Ta2NbTiN4 (Pmm2) by DFT-PBEsol -> bulk modulus 330 GPa
Al5LaRh (P4/mmm) by DFT-PBEsol -> bulk modulus 93 GPa